| formula | symmetry | system | method | remark | result |
|---|---|---|---|---|---|
| VCo2Ga3 | P4/mmm | (110) surface, 3.9 Å film | r²SCAN | - | D(E) averaged from about 0.2 eV below to about 0.2 eV above EF 0.755 states/eV per atom |
| NaNiO₂ (010) | Pmmn, #59 | 9.0 Å thick film | optB88-vdW | doubtful: the gap is so narrow that the bands may be crossed or inverted | calculated bandgap energy 0.11 eV |
| Pd6SnSb2 | P-62m | neutral Sb-on-Pd antisite (12-fold site), 27-atom cell, from the pure elements | HSE | doubtful: it includes the strain energy of another functional's geometry | defect formation enthalpy ΔHf 2.96 eV |
| La₄Y₂O₉ | P1, #1 | point defect F_O (site 8 of 9), 1 in every 18 substituted | HSE | - | calculated largest spacing between adjacent energy levels near the Fermi level 3.780 eV; calculated ε(lowest unoccupied) − ε(highest occupied) 1.166 eV; net μ_spin per cell 1 μ_B; max. atomic spin moment ms 0.066 μ_B |
| SrBi₂ZrO₆ | R3, #146 | - | r²SCAN | - | electron effective mass m* 1.12 m0 |
| K₂Cr₂O₇ | C2/c, #15 | neutral point defect V_Cr, 44-atom cell, chemical potentials of the pure elements | HSE | doubtful | defect formation enthalpy ΔHf 13.61 eV |
| Cd2HgZnS4 | I-4 | neutral Hg vacancy, 32-atom cell | MGGAC | doubtful: the moment doesn't fit the electron count, so bands are partly filled on this k-mesh | calculated largest spacing between adjacent energy levels near the Fermi level 1.833 eV; calculated ε(lowest unoccupied) − ε(highest occupied) 0.000 eV |
| MnNiSe₂ | P-3m1, #164 | - | GGA-PBEsol | - | D(E) averaged from about 0.4 eV below to about 0.4 eV above EF 0.563 states/eV per atom; spin polarisation in the vicinity of the Fermi level 12.18 %; max. atomic spin moment ms 3.498 μ_B |
| Ti₁₂AgZn₃ | P4/mmm, #123 | point defect Li_Zn (site 1 of 2), 1 in every 6 substituted | r²SCAN | - | D(E) averaged from about 0.4 eV below to about 0.4 eV above EF 1.274 states/eV per atom |
| CaSn2O5 | Cmcm | neutral Sn vacancy, 48-atom cell | HLE17 | - | net μ_spin per cell 2 μ_B; max. atomic spin moment ms 0.772 μ_B |
| Ca3Ag2Al9 | C2/m | Sn substituting for Al (8-fold site), 1 in 18 | GGA-PBEsol | - | substitution energy E_sub -0.04 eV |
| Ti₂Co₃Al (100) | Cmmm, #65 | 6.2 Å thick film | r²SCAN | doubtful | D(E) averaged from about 0.2 eV below to about 0.2 eV above EF 0.664 states/eV per atom; spin polarisation in the vicinity of the Fermi level 2.38 %; max. atomic spin moment ms 1.290 μ_B |
| YGa₃Al₂ | P-3m1, #164 | - | MS0 | - | calculated bandgap energy 0.00 eV |
| CrAl | P4/nmm | (110) surface, 12.6 Å film | HSE | - | work function Φ 4.60 eV |
| LuScC₃N₆ | R3, #146 | - | GGA-PBEsol | - | polycrystalline longitudinal elastic wave velocity vl 5.700 km s⁻¹; isotropic aggregate VS 2.808 km s⁻¹; ΘD (elastic) 387.4 K |
| Ca₃STe₂ | P6₃/mmc, #194 | neutral point defect V_S, 36 atoms per supercell | HSE | - | calculated largest spacing between adjacent energy levels near the Fermi level 1.370 eV; calculated ε(lowest unoccupied) − ε(highest occupied) 0.867 eV |
| MgSc₂Ir (110) | Fm-3m, #225 | 4.7 Å thick film | MACE-MPA-0 (machine-learned potential) | - | surface energy 0.96 J/m^2 |
| ThCr2Si2-type NdCo₂P₂ (101) | - | 3.5 Å thick film | GGA-PBEsol | - | surface energy 1.67 J/m^2 |
| Y₃IrO₇ | C222₁, #20 | - | SevenNet-l3i5 (machine-learned potential) | not the ground state | heat of formation -2.66 eV/atom |
| HfTaS₂Te₂ | P3m1, #156 | point defect Br_Te (next to 3 Ta), doped with 25% bromine | r²SCAN | - | D(E) averaged from about 0.4 eV below to about 0.4 eV above EF 0.436 states/eV per atom |
| ZnNbF6 | R-3 | neutral Nb vacancy, 32-atom cell | vdW-DF-C09 | - | D(E) averaged from about 0.4 eV below to about 0.4 eV above EF 0.749 states/eV per atom |
| VCr₃ (001) | Cmcm, #63 | 6.0 Å thick film | HSE | - | calculated bandgap energy 0.00 eV |
| PtS2 | - | neutral S vacancy in a sheet, 36-atom cell | HSE | doubtful | electron affinity χ 4.80 eV |
| ordered CdSe₀.₇₅Te₀.₂₅ | Pm, #6 | - | r²SCAN | - | a 7.206 angstrom; lattice parameter b 4.416 angstrom; cell parameter along the c axis 7.639 angstrom |